DFT results

## adsorbate-free CoSi2(111) cut to expose an intact Si-Co-Si sandwich layer, surface Si atom (bonded to 3 Co and Si, and to N of the adsorbate; 1.4 Å below the adsorbate-free surface's top heavy atom) beside adsorbed atomic N, coverage 0.91 per nm²
r2SCAN+rVV10 results
remark: a bond of the surface opens
shortest Si–Co bond length: 2.27 Å
d_max(Si–Co): 2.28 Å
bond length d(Si-Si): 2.53 Å
bond length between surface Si and adsorbate N: 1.89 Å